Simulation summary

| formula | space group | system | method | remark | result |
|---|---|---|---|---|---|
| CHC* ⟶ C2* + H* dissociation on the mixed Ru/Si-terminated (110) facet of RuSi (CsCl type) | - | - | rev-vdW-DF2 | the surface itself rearranges | length of the breaking C-H bond in the transition state 1.50 Å; modulus of the imaginary harmonic frequency of the transition structure on a rigid slab 878 cm⁻¹; net Bader charge of the adsorbate at the transition state -1.82 e; zero-point energy correction to the forward activation energy -0.13 eV |
| aqueous-phase reaction [B(OH)4]⁻ + H2O2 → [B(OH)3(OOH)]⁻ + H2O | - | undissociated solutes at 1 mol L⁻¹ in pure water, no explicit solvent molecules | LC-ωPBE-D3(BJ)/SMD//B3LYP-D4 | checked against only a few measurements | ΔG of reaction (25 °C) -10.7 kJ/mol |
| amorphous InGaZnO_x (In/Ga/Zn molar ratio 3/2/1) | - | In atom (neighbours O at 2.16, 2.21, 2.23, 2.24 and 2.37 Å; H at 1.87 Å; nearest metal Ga at 3.12 Å; 1.87 Å from the defect) at interstitial H (charge -1; as H on metal; nearest metals In at 1.9 Å, In at 2.0 Å, Ga at 2.8 Å, Ga at 3.0 Å and In at 3.5 Å) | r²SCAN | not checked against measurements; a learned potential made the glass; the structure isn't a minimum in HSE06; usually not the lowest form at this charge; without the cell's charged background, about 0.2 eV higher per unit of positive charge; with the core hole its sign may differ | initial-state chemical shift of the In 1s binding energy from its mean in the defect-free film 0.23 eV; change in the atom's initial-state In 1s binding energy on introducing the defect 0.04 eV |
| La-substituted rutile TiO2 (8-f.u. supercell, 2 La_Ti, 1 oxygen vacancy) | - | (001) film, biaxial strain ε = -2%, minimum-energy configuration among those sampled, P1 | r2SCAN+rVV10 | not checked against measurements; the rutile cell is partly reconstructed | ΔE_strain relative to the unstrained structure 16.5 meV per formula unit; average biaxial stress (+ tensile, − compressive) -3.6 GPa |
| a-InGaZnO4 with a surface OH coverage of 6.9 per nm² | - | full inhibitor layer of butanethiol (bound by BuSH + OH* → C4H9S* + H2O), A = 1.16 nm², θ = 5.2 molecules nm⁻² | r2SCAN+rVV10 | one patch of a glass that a learned potential made; the slab has a lower form | highest occupied Kohn-Sham eigenvalue of the slab, measured from the vacuum level -4.68 eV; conduction band minimum of the slab relative to vacuum -3.83 eV |
| clean (010) face of orthorhombic NiSi (Pnma, shortest axis b) | - | Al atom (in CH3AlCl; bonded to C and Cl, and to Ni and Si of the surface) of reacted AlMe2Cl (split into CH3AlCl (on Ni and Si) and CH3 (on Si)), 0.89 nm⁻² coverage | RPBE ΔSCF on r2SCAN+rVV10 geometries | its lab check passed, but had no case like this; the thin slab distorts; the surface is metastable, as it has a lower form; its calibration, in a metal, may not carry over; other products may be lower | Al 2p3/2 BE (vs. EF, one-point calibration to experiment) 72.87 eV |
| a-In2O3 | - | O atom (bonded to 3 In; 3.14 Å from the defect) at interstitial H (charge -1; as a hydroxyl; nearest metals In at 2.7 Å, In at 2.9 Å, In at 2.9 Å, In at 3.0 Å and In at 3.2 Å) | LAK on r2SCAN geometries | such values missed their lab check; a learned potential made the glass; the structure isn't a minimum in HSE06; it may ionize in a larger cell; metals trap two of the electrons, and in HSE06 such forms are almost never as stable as charge +1; includes a lasting rearrangement of the glass | NQCC C_Q for ¹⁷O 3.68 MHz |
| isolated system of one neutral argon atom and one neutral titanium atom | - | lowest-energy state found, with respect to the isolated atoms | scalar-relativistic MP2 | not checked against measurements | interatomic potential at 0.5 Å 861.5 eV; interatomic potential at 0.7 Å 322.5 eV; interatomic potential at 0.8 Å 197.3 eV; interatomic potential at 0.9 Å 122.7 eV; interatomic potential at 1 Å 81.24 eV; interatomic potential at 1.1 Å 57.49 eV |
| single Cu atom on freestanding 1T-HfSe2 monolayer with two Se vacancies at nearest sites on opposite faces | - | - | RPBE on r2SCAN+rVV10 geometries | the same calculation in r2SCAN+rVV10 missed its lab check; the empty opening is metastable | E_ads at the most favorable site, referenced to the isolated atom, positive for binding 2.93 eV; saddle-point energy for permeation relative to the free atom -2.27 eV; energy of the most strongly bound site measured from the adatom state on the pristine sheet -0.94 eV; transition-state energy of through-layer migration, adatom on the pristine layer as reference -0.28 eV |
| Ru(0001) surface with an adatom | - | added Ru atom (originally bonded to 3 Ru) carrying 1 HCOO, in-plane supercell area: 1.57 nm2 | r2SCAN+rVV10 | its electronic state is in doubt | Bader charge on Ru 0.25 e; combined Bader charge of the ligands -0.64 e; outward displacement of the Ru atom -0.09 Å; length of the shortest bond between Ru and a surface atom 2.33 Å; number of surface atoms still bonded to the Ru atom 3 |
| gaseous WBr5⁻ | - | triplet, anion of: tungsten pentabromide | ωB97X-D3(BJ) | - | zero-point energy 0.112 eV; lowest harmonic frequency 47 cm⁻¹; maximum harmonic wavenumber ν̃_max 284 cm⁻¹ |
| α-cristobalite SiO2(101) with single silanols (one OH per surface Si) at 4.9 per nm² | - | reaction O-H* + Si2H6 → O-SiH3* + SiH4 (first ligand exchange), 1.63 nm² simulation cell | r2SCAN+rVV10 | - | r(Si-O), bond formed, in the product geometry 1.63 Å |
| monoclinic YAl3N4 | Cm | Cr atom occupying an Y lattice site, ordered alloy | DD-RSH-CAM | - | nearest-neighbour Cr–N distance, charge state -1 2.06 Å; off-center displacement of Cr (charge state -1) 0.09 Å |
| Zr-alloyed SrTiO3 perovskite with 1 Zr on the Ti sublattice per 4 formula units | - | (001) film coherently strained to SrVO3, space group P4 | GGA-PBEsol | not checked against measurements; for one orientation of the dopants | ΔE_strain relative to the unstrained structure 90.6 meV per formula unit; average biaxial stress (+ tensile, − compressive) -8.8 GPa; applied in-plane strain ε∥ (biaxial, tensile > 0) -3.46 % |
| free-electron attachment to gas-phase W(NO) producing the atomic tungsten anion and neutral NO | - | - | B2GP-PLYP-D3(BJ)//ωB97X-D3(BJ) | not checked against measurements; a ground state's spin is unsure | thermochemical threshold Eth(0 K) 1.89 eV |
| monoclinic HfO2 | P2_1/c | N–N defect pair (N_i–N_i), charge +1, spin 1/2, about C1 symmetry, nucleus: N with 1 N at 1.31 Å, 1 O at 1.44 Å and 3 Hf at 2.31 to 2.64 Å, part of the defect, 1.31 Å from the atom with the most spin | HSE | this charge is never the stable one | p contribution to the site's PAW-sphere spin magnetisation 0.192 electrons |
| the gas-phase dissociation LaOF⁻ → LaO + F⁻ | - | - | ωB97M-V//ωB97X-D3(BJ) | not checked against measurements; the ion may have a lower form | ΔE_diss(0 K) 3.54 eV |
| an extra Li atom in amorphous Al2SiO5 | - | charge 0, mean over cells' lowest sites | r²SCAN | a learned potential made the glass; charge or spin leaves the guest in some cells | net atomic charge of Li from Bader analysis 0.93 e; total magnetic moment 1 Bohr magnetons |
| gas-phase DEA reaction BBrI2 + e⁻ → BBrI + I⁻ | - | - | B2GP-PLYP-D3(BJ)//ωB97X-D3(BJ) | not checked against measurements | thermochemical threshold Eth(0 K) 0.44 eV |
| Cu2O(100) with 5.6 bridging OH per nm² (a model of copper's native oxide) | - | bis(dimethylamino)dimethylsilane adsorbed, 1.43 nm² cell | r2SCAN+rVV10 | not checked against measurements | molecular adsorption energy, E(surface + molecule) − E(surface) − E(molecule) -1.06 eV |
| gaseous SeEtF | - | name: ethylfluoroselenium | ωB97X-D3(BJ) | - | zero-point energy 1.860 eV |
| tetragonal Hf9Ni11 | I4/m | r²SCAN geometry | HSE | - | ρ₀λ product along a (constant mean free path approximation) 25.8 ×10⁻¹⁶ Ω m²; product of bulk resistivity and electron mean free path for current along c, with constant mean free path 23.0 ×10⁻¹⁶ Ω m²; product of bulk resistivity and electron mean free path ρ0λ (constant λ, conductivity averaged over directions) 24.8 ×10⁻¹⁶ Ω m² |
| orthorhombic perovskite PbZrO3 | Pbam | Ag atom occupying a Pb lattice site, Wyckoff position 4h, coordinated by 8 O at 2.73 Å on average | HSE | less sure for a partly filled d or f shell; a charge may not be stable; the host's gap is unsure | E(-/3-) - E_VBM 3.70 eV; E_CBM - E(-/3-) 0.19 eV |
| wurtzite AlN with Zn on 12.5% of the cation sites and Ge on 12.5% of the cation sites | - | stress-free, one quasi-random Al36Zn6Ge6N48 cell | r²SCAN | not checked against measurements | lattice constant a 3.128 Å; c-axis lattice constant 5.045 Å |
| AlN (wurtzite), Mg content 8.33% and Hf content 8.33% of cation sites | - | (0001) film, +1% epitaxial strain, one Al40Mg4Hf4N48 SQS supercell | r2SCAN+rVV10 | - | mean Al charge state from Bader partitioning, positive for electron loss 2.50 e; mean Mg charge state from Bader partitioning, positive for electron loss 1.70 e; mean Hf charge state from Bader partitioning, positive for electron loss 2.34 e; mean N charge state from Bader partitioning, positive for electron loss -2.42 e |
| TiN (100), bare | - | reaction Mo(PhEt)2 → C16H19Mo* + H* (by C-H scission, on the surface's metal atoms; Mo(PhEt)2 = bis(ethylbenzene)molybdenum) at a full inhibitor layer of butanethiol (bound by BuSH → C4H9S* + ½ H2; 5.6 per nm²), at a gas pressure of 10 Pa, in a 1.78 nm² simulation cell | transition-state theory on optB88-vdW//r2SCAN+rVV10 | not checked against measurements; from a constrained structure, not a true saddle; its electronic state is in doubt; the inhibitors move aside, over an unknown barrier; the reference layer relaxed to a lower form; with estimated vibrations | kB T² d ln k/dT for the reaction from the adsorbed state at 250 °C 4.42 eV; log10 of the forward rate constant from the adsorbed state (s⁻¹) at 250 °C -29.8 |
| MoH(CO)2 adsorbed on the Mo (110) facet | - | - | rev-vdW-DF2 | this method missed its lab check | formation energy w.r.t. Mo(s) + CH4(g) + H2O(g) + H2(g) 1.25 eV |
| adsorbate-free Si(001)-(2x1) | - | band of the wag of SiH2 bonded to two Ge (one mode per cell) at the reacting site after the step SiH2(g) → SiH2* (at neighbouring atoms of two dimers in one row (bare Ge and bare Ge)), slab model with a cell area of 2.4 nm² | GGA-PBEsol | the product may have lower forms | harmonic vibrational wavenumber ν̃ 594 cm⁻¹ |
| unsupported (101) thin film of I41/amd anatase TiO2 with a thickness of 4 metal-atom layers | - | 2×1 slab, coverage of 4 H2O per 39 Å² on each face | one-shot HSE06 on r2SCAN+rVV10 orbitals and geometries | not checked against measurements; some molecules are loosely bound and turn easily; sensitive to the arrangement of H; the k-mesh can miss a band edge | ionization energy averaged over both surfaces 8.31 eV |
| amorphous In-Ga-Zn oxide (In:Ga:Zn = 2:1:3) | - | O atom (bonded to 2 In, 1 Ga and 1 Zn; 2.84 Å from the defect) at an O vacancy holding two H (charge 0; as two H on metals; the missing O was bonded to 1 In and 2 Zn; nearest metals Zn at 2.2 Å, In at 2.2 Å, Zn at 2.4 Å, In at 2.9 Å and Zn at 3.2 Å) | LAK on r2SCAN geometries | such values missed their lab check; a learned potential made the glass | NQCC C_Q for ¹⁷O -2.41 MHz |
| gas-phase reaction Al(N(CH3)2)2(dmap) → Al(CH3NCH2CH(CH3)O)(N(CH3)2)2 + CH3 | - | dmap: 1-dimethylamino-2-propoxide | r2SCAN+rVV10//PBE0-D3(BJ) | not checked against measurements | ΔH_298K of reaction 255.2 kJ/mol |
| GB self-diffusion in hcp Ti (along the (10-12)[1-210] symmetric tilt GB) | - | - | r²SCAN | this method missed its lab check; the host has moments that may be an artifact | total activation energy for diffusion along [1-210] 1.85 eV |